First-principles data

Crystal; Space group; System; Method; Remark; Result
organosilica glass (SiCOH) with equimolar CH3 and Si (model composition Si22C22O33H66); -; one NO molecule; PBE0-D3(BJ) on r2SCAN+rVV10 geometries; "not checked against measurements; the glass is a bond-switching model; the search can miss sites where the gas takes an electron or reacts; in some cells the gas only turns or shifts at the saddle, or the barrier is only a lower bound for its path, or a lower path may be missing, or what the saddle joins is unconfirmed, or the top is approximate, as no saddle converged, or one of the path's saddles is unconfirmed, so the barrier may be too low"; "median permeation activation energy E_P (5 cells, maximum along the most favorable pathway through the glass, measured from the free gas) 0.19 eV; activation energy for diffusion, from the most stable site to the top of the easiest path through the glass (median of 5 cells) 0.39 eV"
Al/Ni-terminated (110) face of NiAl with one zirconium atom substituted at a top-layer aluminum site; -; -; RPBE on rescaled rev-vdW-DF2 geometries; the same calculation in rev-vdW-DF2 missed its lab check on pure metals; "E_sub (Zr replacing Al, solid Zr and Al as references) 0.21 eV; impurity segregation energy, E(this site) − E(same site type 4.2 Å deep) -0.78 eV"
the reaction CH3CH2I* → C2H5* + I* on Mo(110) precovered with 2.9 (CH3)3CN per nm²; -; 1.75 nm² cell; r2SCAN+rVV10//rev-vdW-DF2; not checked against measurements; energy of reaction with all species adsorbed separately -2.33 eV
short-circuited Hf(0001)/wurtzite Zn0.67Mg0.33O(0001)/Hf(0001) capacitor; -; 8 cation planes thick, ordered alloy with zigzag chains of the rarer cation, hcp Hf strained to fit the film, single domain, at the interface that the polarization points away from; r2SCAN+rVV10; "not checked against measurements; an interface reacted"; "number of contacts from film Mg to electrode Hf, normalized by interface area 11.0 per nm²; min. contact length (film Mg to electrode Hf) 3.06 Å; average Mg(film)–Hf(electrode) bond length 3.15 Å"
α-Al2O3(0001) slab with a fluorinated surface holding 15.3 F per nm²; -; ligand transfer F* + AlCl2(CH3) → Cl* + AlFCl(CH3), which hands Cl to a top Al atom (originally bonded to 3 O and 3 F), 1.37 nm^2 surface supercell; transition-state theory on RPBE//r2SCAN+rVV10; "r2SCAN+rVV10 missed its lab check on barriers; a surface atom is also pulled from its site"; "lg(r/s⁻¹) per free surface site at 150 °C, starting from the gas at a pressure of 1 Torr -23.9; lg(r/s⁻¹) per free surface site at 250 °C, starting from the gas at a pressure of 1 Torr -19.3; lg(r/s⁻¹) per free surface site at 350 °C, starting from the gas at a pressure of 1 Torr -16.1"
AlAs; F-43m; Mn on Al's site at the Al core of the 90° Shockley partial, Burgers vector 1/6⟨112⟩, line along ⟨110⟩, glide plane (111), core structure: glide set, with the double-period reconstruction, one defect per 16.1 Å of line; DFT (r2SCAN); not checked against measurements; "bulk defect level (+1/0) above E_v 0.06 eV; bulk defect level (0/-1) above E_v 0.38 eV"
amorphous phase of La2Hf2O7; -; reaction Hf-O + NH3 → Hf-NH2 + H-O of one molecule with one Hf-O bond, at one 1.99 Å bond picked for a low product, with the attacked Hf bonded to 5 O, and the leaving O to 2 Hf and 2 La at angles of 95°, 124° and 127° to the bond, at the transition state; r2SCAN+rVV10; "a learned potential made the glass; other bonds change too; the attacked bond doesn't fully break; a higher saddle may lie on the way"; "Bader charge on the attacked Hf atom 2.54 e; net atomic charge of the leaving O from Bader analysis -1.35 e; Bader charge q of the N from the incoming molecule -1.48 e; q_Bader(transferred H) 0.54 e"
alpha-cristobalite SiO2 (101) surface, single silanol coverage 4.9 /nm²; -; "reaction O-VCl3* + H2O → O-VCl2(OH)* + HCl (co-reactant's ligand exchange; following O-H* + VCl4 → O-VCl3* + HCl; the grafted V is bonded to one O and one OH of the surface), periodic surface cell, 1.63 nm²"; r2SCAN+rVV10; -; lower bound on the imaginary vibrational wavenumber of the transition state 49 cm^-1
amorphous In-Ga-Zn oxide (In:Ga:Zn = 4:2:3); -; "O atom (bonded to 3 In and 1 Zn; 2.79 Å from the defect) at an O vacancy with one H 3.4 Å away (charge -1; as H on metal; the missing O was bonded to 1 In, 1 Ga and 2 Zn; the metals nearest to the vacant site are In at 1.4 Å, In at 2.1 Å, In at 2.1 Å, Zn at 3.0 Å and Ga at 3.4 Å)"; HSE06 on r2SCAN geometries; "such values missed their lab check; a learned potential made the glass; metals trap two of the electrons, and in HSE06 such forms are almost never as stable as charge +1"; oxygen-17 quadrupolar coupling C_Q 4.04 MHz
bixbyite yttria; -; Ni substitutional on Y (Ni_Y), Y site surrounded by 6 O atoms averaging 2.28 Å away, m_tot(q = -1) = 2 μB, m_tot(q = -2) = 1 μB, q = -1 not in its ground-state configuration; DFT (r2SCAN); "the host also self-traps holes; such energies were too low in their lab check"; vertical luminescence energy for valence-band hole capture, initial defect charge -2 2.05 eV
ferroelectric orthorhombic hafnia; -; Zr substitutional on Hf (Zr_Hf), M_tot = 0 μ_B at q = 0, M_tot = 1 μ_B at q = -1; hybrid DFT (HSE06); the host itself traps this carrier about as well; "E(0/-) - E_VBM 5.68 eV; E_CBM - E(0/-) 0.41 eV"
TiCl4/Al-terminated Al3Ti(110) with an Ti precoverage of 17.9 nm⁻²; -; cell cross-section 1.4 nm^2; rev-vdW-DF2; "the surface itself rearranges; the program warned about an electronic state; it may split as it lands"; "adsorption-induced work function change 0.45 eV; highest adsorbate normal-mode frequency (harmonic approximation) 257 cm^-1"
amorphous In-Ga-Zn oxide (In:Ga:Zn = 1:3:2); -; "Zn atom (bonded to 4 O; 2.59 Å from the defect) at an O vacancy (charge 0; the missing O was bonded to 3 Ga; nearest metals Ga at 1.6 Å, Ga at 2.5 Å, Zn at 2.6 Å, Ga at 2.6 Å and Ga at 3.3 Å)"; HSE06 on r2SCAN geometries; "such values missed their lab check; a learned potential made the glass"; C_Q (e²qQ/h) of ⁶⁷Zn 23.1 MHz
ruthenium aluminide (RuAl); No. 221; vanadium substitutional on Al; RPBE on r2SCAN geometries; not checked against measurements; solution energy of V relative to bulk V and bulk Al -0.01 eV
SiC; F-43m; P on C's site at the C core of the 30° Shockley partial, Burgers vector 1/6⟨112⟩, line along ⟨110⟩, glide plane (111), core structure: glide set, with its core atoms paired along the line, one defect per 12.3 Å of line; DFT (r2SCAN); this method missed its lab check in Si; "defect–dislocation binding energy at E_F = E_V + 0.49 eV, positive for attraction 1.24 eV; defect–dislocation binding energy at E_F = E_V + 1.72 eV, positive for attraction 1.24 eV"
As_Ti defect 0.4 Å beneath the Si/Ti-terminated (210) surface of TiSi; -; cell axes ordered b < c < a; RPBE on rescaled rev-vdW-DF2 geometries; the same calculation in rev-vdW-DF2 missed its lab check on pure metals; "ΔE_sub (As from AsH3(g) − 3/2 H2(g), Ti to Ti(s)) 1.54 eV; impurity segregation energy, E(this site) − E(same site type 5.1 Å deep) -1.92 eV"
amorphous gallium zinc oxide with an atomic Ga:Zn ratio of 1:5; -; "Ga atom (bonded to 4 O; 2.43 Å from the defect) at interstitial H (charge -1; as a hydroxyl; nearest metals Ga at 2.4 Å, Zn at 2.6 Å, Zn at 2.7 Å, Zn at 2.8 Å and Zn at 2.8 Å)"; DFT (r2SCAN); "not checked against measurements; a learned potential made the glass; metals trap two of the electrons, and in HSE06 such forms are almost never as stable as charge +1; includes a lasting rearrangement of the glass; without the cell's charged background, about 0.2 eV higher per unit of positive charge; with the core hole its sign may differ"; "initial-state gallium 1s core-electron binding energy minus its mean value in the film without defects 0.09 eV; defect-induced initial-state shift in the Ga 1s binding energy of the same atom 0.07 eV"
ruthenium monosilicide (RuSi); No. 221; free-standing (110) slab, 1.86 nm thick,, 9-layer slab at 300 K, current in the [001] direction; PBEsol on rescaled r2SCAN geometries; not checked against measurements; "ballistic electrical conductance per unit width with a rigid -0.2 eV shift of the Fermi level 16.2 G₀/nm; ballistic electrical conductance per unit width with a rigid -0.1 eV shift of the Fermi level 16.4 G₀/nm; ballistic electrical conductance per unit width with a rigid +0.1 eV shift of the Fermi level 15.5 G₀/nm; ballistic electrical conductance per unit width with a rigid +0.2 eV shift of the Fermi level 14.4 G₀/nm"
SiH3Cl* → SiH3* + Cl* on Co/Si-terminated CoSi(100) with 0.6 iPr-dad per nm²; -; 1.56 nm² cell, iPr-dad: 1,4-diisopropyl-1,4-diazabutadiene; harmonic transition-state theory on optB88-vdW//rev-vdW-DF2; "the same calculation in rev-vdW-DF2 missed its lab check on clean surfaces' barriers; it may split as it lands"; "log10(k_1/s⁻¹), forward step, T = 200 °C 8.1; log10(k_1/s⁻¹), forward step, T = 300 °C 8.9; log10(k_1/s⁻¹), forward step, T = 400 °C 9.5"
gas-phase dissociation PtHMe(cod)⁻ → PtMe(cod)⁻ (rearranged) + H; -; cod: 1,5-cyclooctadiene; ωB97M-V//ωB97X-D3(BJ); "not checked against measurements; the ion is at best metastable; a dipole-bound anion wouldn't show in this basis"; D(0 K) 2.19 eV
molybdenum disulphide (MoS2); -; PKA on the S sublattice, 2H phase, PKA bonded to 3 Mo atoms, 150-atom cell at 0 K, r2SCAN+rVV10 lattice constants, PKA launched ~3° off [10-10] and 65° from the vector to a bonded neighbour, aimed 1.4 Å wide of the Mo atom 3.7 Å in front; r2SCAN molecular dynamics; not checked against measurements; "stored energy of the relaxed damage for a recoil energy of 15.7 eV 6.01 eV; stored energy of the relaxed damage for a recoil energy of 17.2 eV 6.01 eV"
polar orthorhombic (Pca21) ZrO2 with Sr on 6.25% of the cation sites and W on 6.25% of the cation sites; -; no applied stress, one SQS realization with cell contents Zr28Sr2W2O64; DFT (LDA); not checked against measurements; "lattice parameter a 5.222 Å; lattice constant b 5.044 Å; cell length c 5.061 Å"
clean AlN(10-10); -; Cl atom (bonded to 2 Al of the surface) of reacted TaCl5 (split into Cl4Ta (on Al and N) and Cl (on Al)), adsorbate coverage of 1.08 per nm²; PBEsol ΔSCF on r2SCAN+rVV10 geometries; "its lab check passed, but had no case like this; other products may be lower"; Cl 2p3/2 core-level binding energy (CLBE, from the surface's pre-adsorption vacuum level, aligned to one measured peak) 203.63 eV
germanium vacancy close to the interface between SiO2 and Si0.75Ge0.25(110) strained to the Si lattice constant; -; d_int = 2.9 Å in Si0.75Ge0.25 (interface #1), 1NN shell: 1 Ge, 3 Si; HISS; "one site in one model; a nearby site is lower; a lower state of another sort isn't counted; not converged with the cell's size; the same calculation in HSE06 missed its lab check"; effective correlation energy U_eff at charge state 0 0.73 eV